DFT results

According to binary-encounter-Bethe (BEB) theory on Hartree-Fock orbitals with an ωB97M-V threshold, gaseous Mo(iPrCp)H2 (name: dihydrido(isopropylcyclopentadienyl)molybdenum) (remark: not checked against measurements; Hartree-Fock's electronic state may differ from DFT's) has a peak total electron-impact ionization cross section of 23.7 Å² and an electron energy at the peak of the ionization cross section of 73 eV.

At the PBE0-D3(BJ)//ωB97X-D3(BJ) level, the gas-phase reaction Hf(MeCp)2(CH3)2 + SiH3NHSiH3 → Hf(N(SiH3)2)(MeCp)2(CH3) + CH4 (second reactant: a molecular model of an imide bridge; surface modeled: silicon nitride) (remark: not checked against measurements) shows a reaction enthalpy at 298 K of -129.6 kJ/mol.